Computed values

the gas-phase dissociation SiMe2(tBu)⁻ → SiMe2 + tBu⁻ by ωB97M-V//ωB97X-D3(BJ) (remark: not checked against measurements) => dissociation energy at 0 K 3.35 eV
gas-phase dissociation SiMe2F(NHSiMe3)⁺ → SiMeF(NHSiMe3)⁺ + CH3 by ωB97M-V//ωB97X-D3(BJ) (remark: not checked against measurements) => dissociation energy at 0 K 1.43 eV
the gas-phase dissociation C3F8⁻ (much stretched) → i-C3F7 + F⁻, parent molecule: octafluoropropane by ωB97M-V//ωB97X-D3(BJ) (remark: not checked against measurements; the ion is at best metastable) => dissociation energy at 0 K 1.54 eV
the gas-phase dissociation GeH2(CO)⁺ → GeH(CO)⁺ + H by ωB97M-V//ωB97X-D3(BJ) (remark: not checked against measurements) => dissociation energy at 0 K 1.82 eV
removal of one neutral bromine atom from gaseous GeBr3⁻ to leave GeBr2⁻ by ωB97M-V//ωB97X-D3(BJ) (remark: not checked against measurements) => dissociation energy at 0 K 3.62 eV
gas-phase dissociation Al(nPr)Cl⁺ → AlCl⁺ + nPr by ωB97M-V//ωB97X-D3(BJ) (remark: not checked against measurements) => dissociation energy at 0 K 3.99 eV
the gas-phase dissociation NiOBr⁻ → NiO⁻ + Br by ωB97M-V//ωB97X-D3(BJ) (remark: not checked against measurements; a ground state's spin is unsure) => dissociation energy at 0 K 4.92 eV
removal of one neutral chlorine atom from gaseous GeClI3⁻ to leave GeI3⁻ by ωB97M-V//ωB97X-D3(BJ) (remark: not checked against measurements) => dissociation energy at 0 K 2.26 eV
H⁺ elimination from CH3F⁺ in vacuum to yield CH2F by ωB97M-V//ωB97X-D3(BJ) (remark: not checked against measurements) => dissociation energy at 0 K 5.44 eV
gas-phase dissociation P(iPr)Cl2⁺ → P(iPr)Cl + Cl⁺ by ωB97M-V//ωB97X-D3(BJ) (remark: not checked against measurements) => dissociation energy at 0 K 7.72 eV
O⁺ elimination from GaOI⁺ in vacuum to yield GaI by ωB97M-V//ωB97X-D3(BJ) (remark: not checked against measurements) => dissociation energy at 0 K 7.32 eV
removal of one neutral chlorine atom from NbCl3⁺ in vacuum to leave NbCl2⁺ by ωB97M-V//ωB97X-D3(BJ) (remark: not checked against measurements) => dissociation energy at 0 K 4.24 eV
gas-phase dissociation 1-C6H12⁺ → CH3CH2CHCH2CHCH2 + H⁺, parent molecule: 1-hexene by ωB97M-V//ωB97X-D3(BJ) (remark: not checked against measurements) => dissociation energy at 0 K 8.50 eV
the gas-phase dissociation CHF2OCH3⁺ → CH3OCHF + F⁺, parent molecule: difluoromethyl methyl ether by ωB97M-V//ωB97X-D3(BJ) (remark: not checked against measurements) => dissociation energy at 0 K 11.81 eV
removal of one neutral fluorine atom from a free, rearranged MnO2F⁺ ion to leave MnO2⁺ by ωB97M-V//ωB97X-D3(BJ) (remark: not checked against measurements; the double hybrid and the other functionals disagree; unsure, as CCSD(T) disagrees; spin-contaminated; a ground state's spin is unsure) => dissociation energy at 0 K 5.24 eV
the gas-phase dissociation Sb(SiH3)⁺ → Sb⁺ + SiH3 by ωB97M-V//ωB97X-D3(BJ) (remark: not checked against measurements; an atom's spin-orbit lowering may be too small) => dissociation energy at 0 K 2.65 eV